PBE+D3(BJ) run on ordered Hf₀.₅Zr₀.₅Cl₄ (P-1), ε_biax = -1.2% in the (100) plane (remark: doubtful) finished: me* = 4.47 m₀
DFT-LDA run on Si₄C₃Ge (P3m1) (remark: doubtful: it includes the strain energy of another functional's geometry) finished: formation energy from the elements = 0.07 eV atom⁻¹
GW (G0W0@PBE) run on cubic PbCsCl₃, (111) plane strained biaxially by +1.6%, remaining dimensions unchanged finished: calculated energy gap = 3.34 eV
GGA-PBE run on LiLaOS (P4/nmm) finished: average volume per atom = 17.7 Å³/atom